Calculated properties

With DFT (r2SCAN), we obtain for tetragonal CeMn2Si2 (cerium manganese silicide) in No. 139 (remark: the magnetic order is undecided) a net moment of 0.21 μB/atom.

Calculations on orthorhombic AlSI in No. 29 with diffusion Monte Carlo on cohesion (with LDA's fixed nodes) yield a cohesive energy by diffusion Monte Carlo of 3.70 eV per atom.

Calculations on cubic intermetallic Ti3Co5 in No. 229 with DFT (r2SCAN) yield a volume of 12.6 Å³/atom.

With DFT (r2SCAN), we obtain for Cu3PSe4 in I-42m a density of 5.46 g/cm³ and a cohesive energy of 3.35 eV/atom.